orthorhombic In₃GaP₂As₂ in No. 35 by QSGW → calculated smallest direct gap 1.221 eV
monoclinic NaLiGaSbS₄ in No. 10 by HSE06 → calculated smallest direct gap 1.623 eV, hole mass (harmonic mean over directions) 0.509 m_e
monoclinic MgSc₂Se₂S₂ in No. 5 by DD-r²SCANH → calculated smallest direct gap 3.817 eV
monoclinic CaNb₂S₆ in No. 12 by HSE06 → calculated smallest direct gap 1.888 eV
tetragonal calcium indium sulfide (CaIn₂S₄) in No. 97 by r2SCAN → calculated smallest direct gap 2.759 eV [experiment: CaIn2S4 (Fd-3m): band gap = 1.98 eV]
C4H3OsO4P in Cc, on the lattice of C4H3FeO4P by AK13 → calculated smallest direct gap 3.363 eV
tetragonal ZrTiGe₂O₈ in No. 82, under biaxial strain of +1.2% in the (001) plane by DD-r²SCANH → calculated smallest direct gap 4.774 eV
orthorhombic carbon diselenide (CSe₂) in No. 62 by B3LYP → calculated smallest direct gap 3.327 eV
tetragonal CaSi₄O₄ in No. 141 by HSE06 → calculated smallest direct gap 1.617 eV
BeCd3SeTe3 in Amm2 by HSE06 → calculated smallest direct gap 1.758 eV, hole mass (harmonic mean over directions) 0.268 m_e
monoclinic La₃AgO₆ in No. 10, lattice parameters set to La₃CuO₆ values by evGW0@r²SCAN → calculated smallest direct gap 3.170 eV
tetragonal KLaZrSnO₆ in No. 82 by LDA → calculated smallest direct gap 3.659 eV